Computed values

the reaction SiC* → C* + Si* on Ru(10-15) by rev-vdW-DF2 (remark: this method missed its lab check) => intrinsic activation energy of the surface step, from the adsorbed reactant 0.13 eV
H-transfer step from adsorbed SiH2I to the Mo(110) surface, SiH2I* → SiHI* + H* by optB88-vdW//rev-vdW-DF2 (remark: the same calculation in rev-vdW-DF2 missed its lab check) => intrinsic activation energy of the surface step, from the adsorbed reactant 0.13 eV